GGA-PBEsol predicts that hcp Sc (space group P63/mmc, No. 194) has an intrinsic resistivity at 300 K of 40.1 μΩ·cm. Measurements on it find a resistivity of 61 μΩ cm (295 K).

r²SCAN predicts that ZrPd5Ga (space group P4/mmm, No. 123) has an intrinsic resistivity at 300 K of 6.4 μΩ·cm.

r²SCAN gives TiRuSi (space group I4mm) an intrinsic resistivity at 300 K of 69.0 μΩ·cm.

GGA-PBEsol predicts that WRu2Ag (space group Cmcm) (on the lattice of WRu2Ir) has an intrinsic resistivity at 300 K of 49.4 μΩ·cm.

r²SCAN predicts that ZrNb5N6 (space group P-6m2, No. 187) has an intrinsic resistivity at 300 K of 29.5 μΩ·cm.

GGA-PBEsol gives YAlGe (space group P-6m2) an intrinsic resistivity at 300 K of 31.8 μΩ·cm.

GGA-PBEsol predicts that Si5C (space group Imm2, No. 44) (pressurized to 3 GPa) (remark: doubtful) has an intrinsic resistivity at 300 K of 61.1 μΩ·cm.

r²SCAN gives Ta5Pt3 (space group Cmmm, No. 65) an intrinsic resistivity at 300 K of 47.2 μΩ·cm.